Simulation summary

tetragonal (P42/nmc) HfO2 with Y on 12.5% of the cation sites and Mo on 6.25% of the cation sites, stress-free, one quasi-random Hf26Y4Mo2O64 cell by r2SCAN+rVV10 (remark: this method missed its lab check; the tetragonal cell is distorted, and is tetragonal only on average) => mean static permittivity (at fixed strain) 29.1, lowest principal static permittivity (at fixed strain) 23.5, middle principal static permittivity (at fixed strain) 30.1, highest principal static permittivity (at fixed strain) 33.6
monoclinic (P21/c) ZrO2 with Tb on 12.5% of the cation sites and compensating vacancies on 3.12% of the O sites, stress-free, one quasi-random Zr28Tb4O62 cell by r2SCAN => mean static permittivity (at fixed strain) 20.0, lowest principal static permittivity (at fixed strain) 17.2, middle principal static permittivity (at fixed strain) 20.6, highest principal static permittivity (at fixed strain) 22.2
polar orthorhombic (Pca21) Hf0.5Zr0.5O2 with Y on 12.5% of the cation sites and Mo on 6.25% of the cation sites, stress-free, one quasi-random Hf13Zr13Y4Mo2O64 cell by r2SCAN => mean static permittivity (at fixed strain) 25.7, static permittivity along the long axis a (at fixed strain) 20.5, static permittivity along b (at fixed strain) 28.5, static permittivity along the polar axis c (at fixed strain) 28.1
strontium-doped tetragonal HfO2 (P42/nmc), 3.12% of cation sites, with O vacancies on 1.56% (compensating) plus 3.12% (uncompensated) of O sites, stress-free, one quasi-random Hf31SrO61 cell by LDA (remark: the same calculation in r2SCAN+rVV10 missed its lab check; the tetragonal cell is distorted, and is tetragonal only on average) => mean static permittivity (at fixed strain) 27.7, lowest principal static permittivity (at fixed strain) 22.4, middle principal static permittivity (at fixed strain) 29.0, highest principal static permittivity (at fixed strain) 31.8
monoclinic (P21/c) HfO2 with La on 3.12% of the cation sites, Y on 3.12% of the cation sites and compensating vacancies on 1.56% of the O sites, stress-free, one quasi-random Hf30LaYO63 cell by r2SCAN => mean static permittivity (at fixed strain) 18.1, lowest principal static permittivity (at fixed strain) 15.3, middle principal static permittivity (at fixed strain) 19.0, highest principal static permittivity (at fixed strain) 20.1
Sr+Ta co-substituted ZrO2 with the tetragonal P42/nmc structure (cation-site fractions: 6.25% Sr, 12.5% Ta), stress-free, one quasi-random Zr26Ta4Sr2O64 cell by r2SCAN (remark: the same calculation in r2SCAN+rVV10 missed its lab check; the tetragonal cell is distorted, and is tetragonal only on average) => mean static permittivity (at fixed strain) 37.2, lowest principal static permittivity (at fixed strain) 19.4, middle principal static permittivity (at fixed strain) 37.4, highest principal static permittivity (at fixed strain) 54.7
Sr5Ti4O13:Pb (Ruddlesden-Popper structure, 4 Pb in place of Sr per 2 f.u.), lowest arrangement found, stress-free, space group P-1, the ideal Ruddlesden-Popper cell's axes a ≤ b, single domain at 0 K and fixed strain by PBEsol (remark: the same calculation in r2SCAN+rVV10 missed its lab check) => mean static permittivity 186, static permittivity along a 298, static permittivity along b 55.9, static permittivity along c 205
Sr-substituted rocksalt CaO (4 Sr_Ca per 16-f.u. cell), one quasi-random cell, stress-free, space group Fmm2, pseudocubic axes a ≤ b ≤ c, single domain at 0 K and fixed strain by PBEsol (remark: the same calculation in r2SCAN+rVV10 missed its lab check) => mean static permittivity 18.6, static permittivity along a 18.5, static permittivity along b 18.5, static permittivity along c 19.0